Computed values

Task: estimate the r²SCAN result for MgNiO<sub>2</sub> (No. 123).
Answer: lowest zone-center optical phonon frequency (negative if imaginary) 204.6 cm⁻¹

Q: What does GGA-PBEsol give for CaCuPN (No. 129)?
A: The elastic stiffness constant C<sub>33</sub> is 258.3 GPa, the elastic stiffness constant C<sub>44</sub> is 66.54 GPa, the VRH Poisson's ratio is 0.261, the longitudinal sound velocity v<sub>l</sub> (polycrystalline) is 6.645 km s⁻¹, the transverse wave speed c<sub>T</sub> in a polycrystalline solid is 3.779 km s⁻¹ and the elastic Debye temperature θ<sub>D</sub> is 518.9 K.

Q: What does LDA give for CdTlF6 (P-1)?
A: The volume per atom is 13.7 Å³/atom.

Q: What does r²SCAN+D3(BJ) give for In<sub>3</sub>GaSe<sub>2</sub>S<sub>2</sub> (No. 160)?
A: The volume per atom is 26.7 Å³/atom.